First-principles data

Compound  Symmetry  Case  Method  Result
cubic SnZn2In  Fm-3m, cubic  -  LDA  DOS within ~0.2 eV of E_F 0.415 states/eV per atom
hexagonal InPd3Au2  P-6m2, hexagonal  -  LDA  DOS within ~0.2 eV of E_F 1.183 states/eV per atom
Fe2CoGe  P4/mmm  +1% biaxial strain in the (100) plane, other dimensions held  r²SCAN+rVV10  DOS within ~0.2 eV of E_F 0.621 states/eV per atom; mean Fermi velocity ⟨v_F⟩ 4.348 10⁵ m/s; degree of spin polarisation around E_F -45.07 %; largest atomic spin magnetic moment 2.918 μB; E_strained − E_unstrained 2.197 meV atom⁻¹; mean in-plane stress (negative in compression) 3.182 GPa
rhombohedral Zn2GaGe  R3m, rhombohedral  -  r²SCAN+SOC  DOS within ~0.2 eV of E_F 0.354 states/eV per atom; mean Fermi velocity ⟨v_F⟩ 11.47 10⁵ m/s